Relaxed structures from a DFT study of C on Si's site at the C core of the basal 30° Shockley partial in SiC (P63mc)

They can include metastable forms and reference structures, such as a clean host or a free molecule. Learned potentials proposed many of the starting structures, and made any amorphous part.

The defect in the dipole's cell (C449Si447, charge +2), relaxed in r2SCAN:
896
Lattice="19.1785 -20.1684 -0.681 18.2296 20.1684 0.7312 0 0 12.3107" pbc="T T T"
C 20.72 -0.311 0.028
Si 11.844 0.263 0.04
Si 20.818 -2.201 0.143
C 15.376 -0.33 0.079
C 17.273 -17.958 0.182
Si 20.843 -17.335 0.189
C 20.89 -15.444 0.243
C 20.898 -5.352 0.247
Si 19.103 -4.729 0.233
C 19.055 -2.832 0.164
C 24.45 -2.793 0.199
Si 15.482 -2.218 0.192
Si 26.234 -2.17 0.234
C 15.554 -15.434 0.278
Si 19.119 -14.809 0.253
C 19.142 -12.914 0.287
C 24.502 -12.931 0.312
Si 15.588 -12.283 0.321
Si 20.928 -12.291 0.288
C 15.591 -10.401 0.324
C 20.932 -10.399 0.301
Si 17.369 -9.77 0.301
Si 22.715 -9.768 0.322
C 17.36 -7.877 0.285
C 22.706 -7.863 0.318
Si 15.58 -7.257 0.299
Si 20.917 -7.247 0.286
C 15.558 -5.372 0.273
Si 13.776 -4.75 0.312
Si 24.475 -4.704 0.284
C 13.732 -2.858 0.272
Si 10.236 -2.292 0.339
C 13.806 -12.902 0.362
C 10.256 -10.389 0.428
C 26.289 -10.41 0.382
Si 12.036 -9.767 0.375
Si 28.071 -9.78 0.448
C 12.03 -7.887 0.357
Si 10.251 -7.273 0.417
Si 26.284 -7.227 0.391
C 10.246 -5.399 0.42
C 26.281 -5.308 0.36
C 28.067 -7.862 0.472
Si 8.475 -4.768 0.495
Si 29.892 -4.712 0.532
C 8.476 -2.885 0.531
C 31.669 -5.35 0.587
C 29.927 -2.798 0.584
Si 5.012 -2.219 0.646
Si 8.664 0.265 0.576
C 3.227 -2.84 0.661
Si 31.749 -2.2 0.673
C 5.119 -0.326 0.724
C 31.847 -0.298 0.813
Si 3.352 0.311 0.762
Si 35.427 0.322 0.826
Si 30.131 0.376 0.867
C 3.432 2.2 0.868
Si 7.051 2.787 0.936
Si 33.751 2.85 0.95
C 8.844 2.116 0.997
C 30.21 2.246 1.011
C 7.09 4.682 0.994
Si 5.305 5.334 0.961
Si 7.113 7.85 1.037
Si 28.501 2.947 1.146
Si 10.694 5.276 1.115
Si 32.026 5.382 1.063
C 10.688 7.197 1.118
C 28.479 4.796 1.166
Si 26.705 5.425 1.249
C 26.709 7.295 1.237
Si 12.47 7.843 1.203
Si 28.486 7.912 1.174
C 12.463 9.748 1.213
Si 24.925 10.406 1.231
C 24.929 12.284 1.226
Si 12.472 12.915 1.242
C 24.997 2.267 1.335
C 12.496 4.677 1.257
C 23.182 4.757 1.331
Si 16.074 5.348 1.329
Si 21.398 5.379 1.349
C 16.052 7.245 1.284
C 21.384 7.267 1.313
Si 17.826 7.877 1.306
Si 23.151 7.903 1.289
C 17.818 9.766 1.292
C 23.15 9.779 1.268
Si 14.247 10.385 1.259
Si 19.596 10.402 1.293
C 14.251 12.289 1.278
C 19.604 12.295 1.3
Si 17.828 12.915 1.306
Si 23.16 12.915 1.27
C 17.853 14.806 1.335
C 23.177 14.798 1.3
Si 16.083 15.436 1.332
Si 21.414 15.435 1.335
C 14.339 2.188 1.425
C 19.706 2.216 1.437
Si 12.522 2.781 1.355
Si 17.912 2.837 1.432
Si 23.208 2.877 1.387
C 17.865 4.725 1.362
C 16.132 17.333 1.39
Si 17.928 17.963 1.41
Si 19.801 0.322 1.545
Si 25.09 0.393 1.488
C 18.005 19.859 1.489
C 18.055 -0.321 1.577
C 23.379 -0.295 1.555
Si 14.441 0.298 1.598
C 19.936 -17.96 1.713
Si 18.175 -17.328 1.73
C 16.39 -2.844 1.732
C 21.738 -2.82 1.703
Si 18.145 -2.21 1.689
Si 23.506 -2.189 1.705
C 12.65 -0.352 1.687
C 18.218 -15.44 1.786
Si 16.453 -14.801 1.817
Si 21.796 -14.816 1.793
C 21.819 -12.917 1.825
Si 18.255 -12.288 1.831
Si 23.607 -12.298 1.848
C 18.26 -10.401 1.838
Si 20.039 -9.769 1.837
C 14.692 -7.878 1.847
C 20.03 -7.871 1.826
Si 18.246 -7.252 1.817
C 18.224 -5.363 1.783
C 23.583 -5.336 1.823
Si 16.437 -4.737 1.794
Si 21.781 -4.721 1.78
C 27.192 -2.743 1.837
Si 12.821 -2.231 1.806
C 16.472 -12.911 1.85
Si 12.925 -12.27 1.911
C 12.925 -10.396 1.905
C 23.61 -10.399 1.868
Si 14.702 -9.767 1.866
Si 25.394 -9.77 1.912
C 25.388 -7.854 1.92
Si 12.911 -7.259 1.884
Si 23.597 -7.238 1.862
C 12.89 -5.374 1.868
Si 11.109 -4.747 1.944
Si 27.185 -4.684 1.91
Si 9.364 -9.766 1.975
C 9.363 -7.892 1.962
Si 7.59 -7.267 2.023
Si 28.966 -7.238 2.029
C 7.599 -5.391 2.047
C 28.973 -5.322 2.043
C 11.059 -2.821 1.95
Si 5.839 -4.744 2.107
Si 32.582 -4.727 2.149
Si 7.663 -2.253 2.12
Si 29.018 -2.189 2.115
C 5.877 -2.854 2.166
C 32.626 -2.824 2.21
Si 2.357 -2.208 2.212
C 7.825 -0.364 2.19
Si 34.434 -2.204 2.253
C 2.439 -0.313 2.284
C 29.151 -0.274 2.349
C 34.512 -0.306 2.349
Si 0.681 0.318 2.306
Si 6.035 0.29 2.276
Si 32.761 0.334 2.376
C 6.127 2.176 2.442
Si 4.348 2.819 2.426
C 32.846 2.22 2.482
C 4.395 4.712 2.484
Si 9.778 2.724 2.621
Si 31.108 2.875 2.555
C 9.79 4.641 2.625
C 31.125 4.753 2.607
Si 8.001 5.304 2.557
C 8.008 7.217 2.583
Si 9.793 7.838 2.649
C 27.593 2.336 2.71
Si 29.372 5.42 2.691
C 29.374 7.291 2.701
C 9.788 9.748 2.676
Si 11.569 10.384 2.742
Si 27.604 0.541 2.755
C 25.824 4.794 2.81
Si 13.393 5.325 2.799
C 13.374 7.227 2.759
C 24.043 7.285 2.826
Si 15.152 7.864 2.81
Si 20.491 7.889 2.85
Si 25.815 7.912 2.782
C 15.143 9.758 2.805
C 20.486 9.773 2.831
C 25.816 9.781 2.761
Si 16.925 10.394 2.828
Si 22.261 10.408 2.812
C 11.569 12.297 2.767
C 16.931 12.292 2.84
C 22.269 12.295 2.812
Si 15.153 12.912 2.826
Si 20.496 12.918 2.839
C 11.605 2.135 2.897
C 22.356 2.231 2.944
Si 25.819 2.937 2.853
C 15.19 4.712 2.869
C 20.527 4.737 2.9
Si 18.741 5.363 2.894
Si 24.045 5.407 2.855
C 18.721 7.256 2.852
C 15.176 14.808 2.855
C 20.519 14.805 2.868
Si 18.752 15.437 2.884
C 18.799 17.331 2.939
C 17.038 2.206 2.981
Si 15.236 2.823 2.953
Si 20.568 2.851 2.963
C 15.4 -0.334 3.13
C 20.703 -0.312 3.102
C 26.038 -0.268 3.083
Si 17.145 0.311 3.092
Si 22.442 0.339 3.068
C 19.05 -2.833 3.243
Si 20.811 -2.202 3.221
C 17.272 -17.957 3.257
Si 20.843 -17.333 3.265
C 20.89 -15.443 3.321
Si 19.118 -14.808 3.331
C 15.561 -5.374 3.347
C 20.895 -5.354 3.325
Si 19.101 -4.73 3.311
C 13.739 -2.865 3.332
C 24.443 -2.796 3.279
Si 15.487 -2.221 3.259
Si 26.225 -2.168 3.318
Si 11.787 0.256 3.295
C 15.554 -15.433 3.354
C 13.806 -12.901 3.438
C 19.141 -12.913 3.365
C 24.499 -12.926 3.389
Si 15.588 -12.283 3.397
Si 20.927 -12.291 3.366
C 15.592 -10.401 3.398
C 20.932 -10.399 3.379
Si 17.37 -9.77 3.378
Si 22.714 -9.768 3.401
C 12.032 -7.888 3.434
C 17.361 -7.878 3.361
C 22.705 -7.864 3.396
Si 15.581 -7.258 3.376
Si 20.916 -7.247 3.364
C 26.279 -5.309 3.44
Si 13.78 -4.754 3.385
Si 24.473 -4.706 3.363
C 10.256 -10.386 3.505
C 26.288 -10.408 3.461
Si 12.037 -9.768 3.451
Si 28.072 -9.78 3.526
Si 10.252 -7.278 3.487
Si 26.284 -7.228 3.47
C 10.247 -5.409 3.494
C 28.067 -7.862 3.55
Si 8.475 -4.781 3.589
Si 29.89 -4.706 3.613
Si 10.226 -2.309 3.603
C 31.668 -5.348 3.665
C 8.472 -2.908 3.653
C 3.224 -2.842 3.736
C 29.92 -2.789 3.666
Si 5.005 -2.218 3.722
Si 31.742 -2.195 3.752
C 5.096 -0.324 3.796
Si 3.342 0.313 3.833
C 31.831 -0.293 3.893
Si 8.595 0.265 3.861
Si 35.429 0.322 3.9
C 3.432 2.202 3.944
Si 30.103 0.38 3.987
Si 7.037 2.802 4.022
Si 33.749 2.85 4.026
Si 5.301 5.341 4.04
C 8.811 2.138 4.088
C 30.198 2.253 4.092
C 7.082 4.694 4.073
Si 32.025 5.383 4.14
Si 7.112 7.853 4.117
C 10.218 -0.502 4.17
Si 28.48 2.952 4.247
C 28.48 4.806 4.242
Si 10.699 5.292 4.196
C 10.69 7.207 4.199
C 12.502 4.686 4.329
Si 26.705 5.429 4.329
C 26.708 7.299 4.314
Si 12.472 7.847 4.282
Si 28.486 7.914 4.25
C 12.464 9.75 4.291
C 23.15 9.781 4.346
Si 14.248 10.387 4.337
Si 24.926 10.408 4.307
C 24.931 12.288 4.302
Si 12.471 12.918 4.32
Si 23.16 12.915 4.347
C 24.987 2.26 4.413
Si 12.536 2.795 4.426
C 17.863 4.725 4.441
C 23.179 4.757 4.409
Si 16.072 5.348 4.408
Si 21.397 5.379 4.427
C 16.051 7.244 4.362
C 21.383 7.268 4.391
Si 17.825 7.877 4.384
Si 23.15 7.905 4.367
C 17.817 9.766 4.37
Si 19.596 10.402 4.372
C 14.251 12.291 4.355
C 19.604 12.295 4.378
Si 17.828 12.916 4.384
C 17.853 14.806 4.413
C 23.176 14.796 4.376
Si 16.084 15.436 4.409
Si 21.413 15.434 4.412
C 14.358 2.191 4.497
C 19.704 2.215 4.517
Si 17.91 2.836 4.512
Si 23.207 2.875 4.465
C 16.133 17.334 4.465
Si 17.929 17.963 4.487
C 23.347 -0.295 4.617
Si 19.793 0.32 4.626
Si 25.067 0.374 4.568
C 18.009 19.859 4.564
C 12.848 -0.366 4.748
C 18.041 -0.32 4.661
Si 14.536 0.298 4.663
C 19.937 -17.961 4.79
Si 18.175 -17.329 4.806
C 16.38 -2.841 4.813
C 21.73 -2.823 4.78
Si 18.139 -2.209 4.769
Si 23.494 -2.186 4.78
C 18.217 -15.44 4.864
Si 16.452 -14.801 4.894
Si 21.792 -14.812 4.871
C 16.471 -12.91 4.928
C 21.817 -12.915 4.904
Si 18.254 -12.288 4.909
Si 23.607 -12.299 4.927
C 18.259 -10.401 4.916
C 23.61 -10.4 4.947
Si 14.708 -9.772 4.944
Si 20.039 -9.769 4.916
C 14.704 -7.891 4.925
C 20.029 -7.872 4.904
Si 18.244 -7.252 4.895
Si 23.596 -7.24 4.94
C 12.926 -5.414 4.946
C 18.221 -5.363 4.861
C 23.58 -5.339 4.9
Si 16.433 -4.736 4.873
Si 21.778 -4.723 4.858
C 27.191 -2.741 4.913
Si 12.872 -2.258 4.882
Si 12.926 -12.267 4.988
C 12.928 -10.393 4.983
Si 25.394 -9.77 4.992
C 9.366 -7.885 5.042
C 25.387 -7.854 4.999
Si 12.929 -7.28 4.962
Si 11.152 -4.831 5.021
Si 27.186 -4.677 4.988
C 11.166 -3.004 5.024
Si 9.365 -9.763 5.054
Si 7.589 -7.269 5.105
Si 28.966 -7.236 5.106
C 7.592 -5.396 5.131
C 28.973 -5.322 5.121
Si 5.83 -4.75 5.186
Si 32.583 -4.727 5.226
C 5.846 -2.865 5.247
Si 7.604 -2.244 5.215
Si 29.016 -2.161 5.207
C 32.63 -2.825 5.283
Si 2.363 -2.207 5.292
Si 34.435 -2.203 5.328
C 7.628 -0.355 5.344
C 2.452 -0.312 5.37
C 34.519 -0.306 5.419
Si 0.686 0.318 5.387
Si 5.941 0.306 5.381
Si 32.771 0.336 5.448
C 29.143 -0.258 5.473
C 6.103 2.19 5.524
Si 4.337 2.831 5.506
C 32.846 2.222 5.556
Si 31.106 2.877 5.632
C 4.389 4.719 5.562
Si 8.002 5.304 5.635
Si 9.799 2.735 5.686
C 9.796 4.646 5.702
C 31.126 4.756 5.683
C 8.008 7.216 5.661
Si 9.793 7.837 5.731
C 27.586 2.376 5.782
Si 29.375 5.431 5.764
C 13.373 7.226 5.839
C 29.376 7.299 5.776
C 9.788 9.747 5.756
C 25.816 9.784 5.838
Si 11.569 10.384 5.82
C 11.569 12.297 5.845
C 10.252 -0.512 5.91
Si 25.829 2.941 5.917
C 25.819 4.802 5.886
Si 13.389 5.323 5.881
Si 24.045 5.41 5.932
C 18.721 7.256 5.93
C 24.041 7.288 5.904
Si 15.152 7.863 5.889
Si 20.491 7.889 5.927
Si 25.815 7.914 5.859
C 15.143 9.758 5.883
C 20.486 9.773 5.909
Si 16.924 10.394 5.906
Si 22.261 10.409 5.89
C 16.931 12.292 5.918
C 22.27 12.296 5.891
Si 15.153 12.912 5.904
Si 20.497 12.919 5.917
C 15.177 14.808 5.932
C 20.52 14.806 5.947
C 11.638 2.154 5.954
C 22.357 2.23 6.025
Si 15.232 2.823 6.034
Si 20.571 2.85 6.042
C 15.188 4.712 5.951
C 20.527 4.737 5.978
Si 18.742 5.363 5.972
Si 18.753 15.438 5.962
C 18.802 17.333 6.017
C 25.945 -0.287 6.089
Si 22.443 0.337 6.142
Si 27.581 0.558 6.137
C 17.035 2.206 6.064
C 15.392 -0.328 6.247
C 20.704 -0.313 6.183
Si 11.873 0.267 6.2
Si 17.142 0.312 6.194
C 17.271 -17.957 6.334
Si 20.84 -17.334 6.344
C 19.05 -2.834 6.32
Si 20.811 -2.203 6.299
C 15.553 -15.433 6.432
C 20.889 -15.444 6.4
Si 19.118 -14.809 6.409
C 19.141 -12.914 6.443
Si 20.928 -12.292 6.445
C 17.361 -7.877 6.441
Si 20.916 -7.248 6.442
C 15.56 -5.372 6.429
C 20.895 -5.355 6.403
Si 19.101 -4.73 6.389
Si 24.469 -4.706 6.44
C 13.738 -2.857 6.435
C 24.43 -2.804 6.354
Si 15.487 -2.217 6.352
Si 26.203 -2.152 6.373
C 13.805 -12.9 6.516
C 24.502 -12.931 6.467
Si 15.588 -12.283 6.477
C 15.592 -10.401 6.479
C 20.932 -10.399 6.458
C 26.289 -10.41 6.54
Si 12.037 -9.767 6.531
Si 17.37 -9.77 6.457
Si 22.714 -9.769 6.48
C 12.032 -7.887 6.513
C 22.705 -7.865 6.476
Si 15.581 -7.257 6.455
Si 26.284 -7.224 6.548
C 26.279 -5.306 6.518
Si 13.778 -4.75 6.47
Si 10.252 -2.31 6.498
C 10.257 -10.387 6.583
Si 28.071 -9.779 6.604
C 28.067 -7.861 6.628
Si 10.252 -7.276 6.575
C 10.248 -5.404 6.581
C 31.672 -5.351 6.742
Si 8.478 -4.771 6.661
Si 29.896 -4.707 6.688
C 8.486 -2.888 6.711
C 29.936 -2.799 6.738
C 3.227 -2.84 6.822
Si 5.01 -2.216 6.812
Si 31.756 -2.195 6.827
Si 8.698 0.251 6.817
C 5.105 -0.325 6.925
Si 3.345 0.312 6.939
C 31.877 -0.296 6.966
Si 35.426 0.322 6.976
Si 30.151 0.354 7.036
C 3.429 2.201 7.025
C 8.849 2.114 7.144
Si 7.051 2.783 7.092
Si 33.749 2.85 7.102
C 7.09 4.679 7.149
Si 5.305 5.333 7.117
C 30.203 2.248 7.166
Si 32.024 5.384 7.217
Si 7.113 7.85 7.196
Si 28.487 2.984 7.296
C 28.49 4.832 7.318
Si 10.69 5.273 7.285
C 10.686 7.195 7.283
Si 28.487 7.913 7.329
C 12.495 4.68 7.415
Si 26.709 5.432 7.401
C 16.052 7.245 7.439
C 26.708 7.302 7.391
Si 12.469 7.843 7.361
Si 23.151 7.904 7.445
C 12.463 9.748 7.369
C 17.818 9.766 7.448
C 23.15 9.78 7.424
Si 14.247 10.385 7.415
Si 19.596 10.402 7.449
Si 24.925 10.406 7.386
C 14.252 12.289 7.433
C 24.929 12.284 7.381
Si 12.473 12.916 7.398
Si 23.16 12.916 7.428
C 24.999 2.255 7.489
Si 12.52 2.785 7.508
Si 23.217 2.872 7.542
C 17.865 4.726 7.519
C 23.182 4.755 7.487
Si 16.074 5.349 7.485
Si 21.399 5.378 7.505
C 21.384 7.267 7.469
Si 17.826 7.877 7.461
C 19.604 12.295 7.455
Si 17.828 12.915 7.461
C 17.853 14.806 7.49
C 23.177 14.798 7.46
Si 16.083 15.436 7.486
Si 21.414 15.436 7.493
C 16.131 17.335 7.542
Si 25.068 0.361 7.627
C 14.338 2.19 7.58
C 19.707 2.216 7.596
Si 17.913 2.838 7.59
Si 17.926 17.964 7.564
C 18.003 19.859 7.639
C 18.059 -0.321 7.742
C 23.348 -0.299 7.71
Si 19.804 0.322 7.707
Si 18.147 -2.21 7.848
Si 14.441 0.301 7.76
C 19.932 -17.96 7.868
Si 18.172 -17.328 7.884
C 18.216 -15.44 7.942
Si 21.797 -14.818 7.949
C 18.224 -5.364 7.94
Si 21.779 -4.723 7.936
C 16.392 -2.845 7.891
C 21.73 -2.824 7.86
Si 23.496 -2.189 7.858
C 12.648 -0.343 7.853
Si 16.451 -14.802 7.972
C 16.471 -12.911 8.006
C 21.82 -12.919 7.981
Si 18.254 -12.288 7.987
Si 23.61 -12.303 8.005
C 18.259 -10.401 7.994
C 23.611 -10.402 8.025
Si 14.703 -9.766 8.021
Si 20.039 -9.769 7.994
C 14.693 -7.877 8.003
C 20.03 -7.872 7.982
Si 12.911 -7.259 8.039
Si 18.246 -7.252 7.974
Si 23.596 -7.238 8.019
C 12.891 -5.373 8.024
C 23.581 -5.338 7.98
Si 16.438 -4.737 7.951
C 27.206 -2.722 7.981
Si 12.82 -2.224 7.967
Si 12.926 -12.267 8.067
C 12.927 -10.394 8.061
Si 9.364 -9.768 8.132
Si 25.394 -9.771 8.069
C 9.363 -7.895 8.119
C 25.387 -7.854 8.076
Si 11.11 -4.745 8.105
Si 27.191 -4.668 8.061
C 11.059 -2.815 8.118
Si 7.589 -7.271 8.179
Si 28.966 -7.236 8.183
C 7.598 -5.399 8.204
C 28.975 -5.322 8.197
Si 5.845 -4.738 8.264
Si 32.584 -4.729 8.304
C 5.889 -2.841 8.326
Si 7.685 -2.228 8.314
Si 29.052 -2.171 8.278
C 32.632 -2.826 8.364
Si 2.352 -2.207 8.368
Si 34.437 -2.204 8.408
C 2.422 -0.312 8.446
C 7.923 -0.316 8.537
C 34.526 -0.307 8.503
Si 0.671 0.319 8.463
Si 6.07 0.293 8.471
Si 32.779 0.332 8.53
Si 27.646 0.554 8.517
C 29.28 -0.293 8.573
C 6.124 2.173 8.596
C 32.851 2.22 8.635
Si 4.347 2.816 8.58
C 4.397 4.708 8.639
Si 31.11 2.873 8.702
Si 8.002 5.289 8.715
C 8.008 7.207 8.739
Si 9.761 2.663 8.782
C 9.779 4.603 8.793
C 31.128 4.755 8.762
Si 29.377 5.429 8.845
Si 9.791 7.836 8.808
C 9.787 9.747 8.833
C 27.625 2.373 8.862
C 13.375 7.226 8.915
C 29.376 7.299 8.86
Si 25.816 7.912 8.936
C 25.816 9.781 8.917
Si 11.569 10.383 8.898
C 11.569 12.296 8.922
C 11.601 2.14 9.049
Si 25.853 2.932 8.987
C 15.19 4.712 9.025
C 25.829 4.795 8.961
Si 13.393 5.324 8.956
Si 24.051 5.405 9.007
C 18.721 7.256 9.008
C 24.044 7.285 8.981
Si 15.153 7.863 8.966
Si 20.491 7.889 9.005
C 15.143 9.757 8.96
C 20.486 9.773 8.987
Si 16.925 10.394 8.984
Si 22.261 10.408 8.968
C 16.932 12.291 8.995
C 22.269 12.295 8.969
Si 15.153 12.911 8.981
Si 20.496 12.918 8.995
C 15.178 14.807 9.01
C 20.518 14.805 9.024
Si 18.751 15.437 9.039
C 17.036 2.205 9.138
C 22.361 2.23 9.103
Si 15.234 2.823 9.108
Si 20.572 2.85 9.12
C 20.528 4.736 9.056
Si 18.742 5.363 9.05
C 18.795 17.331 9.094
C 26.076 -0.246 9.198
Si 22.452 0.339 9.226
C 15.395 -0.334 9.29
C 20.712 -0.312 9.27
Si 17.142 0.311 9.252
C 17.272 -17.958 9.414
Si 20.84 -17.333 9.42
C 19.053 -2.833 9.401
C 24.452 -2.789 9.428
Si 15.487 -2.221 9.416
Si 20.815 -2.202 9.38
Si 11.724 0.273 9.44
C 15.554 -15.434 9.511
C 20.889 -15.443 9.477
Si 19.118 -14.808 9.486
C 19.141 -12.914 9.52
C 24.506 -12.939 9.545
Si 20.928 -12.292 9.521
C 20.932 -10.399 9.535
Si 17.369 -9.77 9.534
C 17.36 -7.878 9.517
Si 15.58 -7.257 9.532
Si 20.917 -7.247 9.52
C 15.561 -5.373 9.504
C 20.896 -5.354 9.482
Si 13.78 -4.752 9.541
Si 19.102 -4.73 9.468
Si 24.478 -4.699 9.515
C 13.739 -2.863 9.489
Si 26.236 -2.136 9.45
C 13.806 -12.901 9.595
Si 15.588 -12.283 9.553
C 15.591 -10.401 9.554
C 26.289 -10.412 9.616
Si 12.037 -9.768 9.607
Si 22.714 -9.769 9.557
C 12.033 -7.889 9.59
C 22.705 -7.865 9.553
Si 10.254 -7.281 9.643
Si 26.285 -7.224 9.623
C 10.247 -5.412 9.649
C 26.283 -5.304 9.591
C 10.257 -10.388 9.663
Si 28.071 -9.78 9.681
C 28.067 -7.862 9.705
Si 8.476 -4.796 9.743
C 31.673 -5.354 9.82
Si 29.897 -4.715 9.767
C 8.473 -2.936 9.811
C 29.939 -2.811 9.823
Si 10.19 -2.276 9.757
C 3.223 -2.841 9.89
Si 5.003 -2.213 9.876
Si 31.758 -2.197 9.909
C 5.082 -0.321 9.947
Si 3.333 0.315 9.986
C 31.88 -0.298 10.06
C 8.62 0.24 10.07
Si 35.428 0.321 10.059
Si 30.154 0.36 10.094
C 3.429 2.202 10.099
C 8.789 1.92 10.212
C 30.221 2.242 10.247
Si 7.051 2.745 10.169
Si 33.75 2.85 10.181
C 7.1 4.655 10.228
Si 5.311 5.322 10.195
C 10.033 -0.423 10.325
Si 10.694 5.276 10.349
Si 32.025 5.383 10.295
Si 7.114 7.847 10.272
Si 28.508 2.951 10.36
C 28.488 4.805 10.402
C 10.689 7.197 10.353
Si 12.47 7.843 10.437
Si 28.487 7.913 10.409
C 12.463 9.747 10.446
C 12.501 4.683 10.484
Si 26.712 5.424 10.478
C 16.052 7.244 10.517
C 21.385 7.267 10.547
C 26.71 7.296 10.469
Si 17.826 7.877 10.539
Si 23.152 7.903 10.521
C 17.817 9.766 10.526
C 23.15 9.779 10.502
Si 14.248 10.384 10.492
Si 19.595 10.401 10.527
Si 24.926 10.406 10.463
C 14.253 12.288 10.511
C 19.603 12.294 10.533
C 24.93 12.285 10.458
Si 12.474 12.914 10.475
Si 17.828 12.915 10.54
Si 23.16 12.917 10.502
C 23.177 14.801 10.53
C 25.005 2.27 10.562
Si 12.531 2.793 10.581
Si 23.216 2.876 10.616
C 17.864 4.724 10.596
C 23.184 4.756 10.563
Si 16.073 5.347 10.563
Si 21.4 5.379 10.582
C 17.853 14.806 10.569
Si 16.083 15.436 10.565
Si 21.413 15.436 10.567
C 16.131 17.334 10.622
Si 17.927 17.963 10.643
Si 25.114 0.396 10.679
C 14.349 2.188 10.651
C 19.704 2.215 10.673
Si 17.91 2.836 10.667
C 18.004 19.859 10.723
C 18.042 -0.32 10.819
C 23.395 -0.292 10.787
Si 14.503 0.294 10.808
Si 19.797 0.321 10.785
C 19.937 -17.961 10.946
C 21.743 -2.818 10.936
Si 18.14 -2.209 10.925
Si 23.513 -2.186 10.933
C 12.796 -0.37 10.883
Si 18.175 -17.329 10.963
C 18.217 -15.44 11.02
Si 21.794 -14.814 11.026
C 18.221 -5.362 11.017
Si 16.433 -4.736 11.028
Si 21.783 -4.72 11.013
C 16.382 -2.841 10.969
Si 12.859 -2.257 11.03
Si 16.452 -14.802 11.05
C 16.471 -12.911 11.084
C 21.819 -12.916 11.058
Si 12.926 -12.269 11.145
Si 18.255 -12.288 11.064
Si 23.61 -12.303 11.081
C 12.926 -10.395 11.139
C 18.259 -10.401 11.072
C 23.611 -10.402 11.101
Si 14.706 -9.772 11.099
Si 20.039 -9.769 11.071
Si 25.394 -9.77 11.145
C 14.701 -7.889 11.08
C 20.029 -7.871 11.06
Si 12.926 -7.276 11.117
Si 18.244 -7.252 11.051
Si 23.598 -7.237 11.094
C 12.919 -5.407 11.1
C 23.585 -5.335 11.055
Si 27.188 -4.678 11.138
C 27.199 -2.735 11.063
Si 9.365 -9.764 11.21
C 9.365 -7.887 11.197
C 25.388 -7.853 11.152
Si 11.145 -4.815 11.17
C 11.148 -2.976 11.168
Si 7.587 -7.273 11.26
Si 28.966 -7.239 11.261
C 7.59 -5.404 11.284
C 28.973 -5.326 11.275
Si 5.835 -4.744 11.339
Si 7.619 -2.222 11.329
Si 29.028 -2.187 11.342
C 7.712 -0.288 11.294
Si 32.584 -4.73 11.382
C 5.856 -2.853 11.396
C 32.632 -2.829 11.445
Si 2.36 -2.207 11.445
Si 34.437 -2.205 11.488
C 2.444 -0.313 11.521
Si 0.682 0.318 11.543
Si 5.974 0.314 11.484
C 29.181 -0.278 11.583
C 34.524 -0.308 11.587
Si 32.78 0.332 11.607
C 6.103 2.188 11.678
C 32.853 2.219 11.717
Si 4.339 2.829 11.66
C 4.391 4.716 11.717
Si 9.797 2.681 11.831
Si 31.117 2.875 11.778
C 9.79 4.614 11.843
C 31.128 4.753 11.841
Si 8.005 5.289 11.786
C 8.009 7.207 11.815
Si 27.621 0.54 11.901
C 27.603 2.336 11.93
Si 29.376 5.421 11.921
C 29.375 7.292 11.938
Si 9.792 7.835 11.882
C 9.787 9.746 11.909
C 10.205 -0.488 12.046
C 25.828 4.793 12.041
Si 13.39 5.32 12.035
C 13.374 7.224 11.993
Si 15.152 7.862 12.044
Si 25.817 7.911 12.014
C 15.143 9.757 12.038
C 25.817 9.781 11.995
Si 11.569 10.383 11.975
Si 22.262 10.408 12.045
C 11.569 12.295 12
C 22.27 12.296 12.045
C 11.64 2.147 12.113
Si 25.829 2.937 12.073
C 15.188 4.71 12.104
C 20.529 4.736 12.133
Si 18.742 5.362 12.127
Si 24.048 5.406 12.086
C 18.722 7.256 12.085
C 24.044 7.285 12.059
Si 20.492 7.889 12.082
C 20.486 9.773 12.064
Si 16.924 10.393 12.061
C 16.931 12.291 12.073
Si 15.153 12.911 12.059
Si 20.496 12.919 12.072
C 15.178 14.806 12.088
C 20.52 14.805 12.102
Si 18.753 15.437 12.117
C 17.032 2.205 12.217
C 22.364 2.231 12.177
Si 15.229 2.82 12.187
Si 20.572 2.85 12.195
C 18.8 17.332 12.173
C 26.067 -0.264 12.322
Si 17.132 0.311 12.343
Si 22.464 0.341 12.299
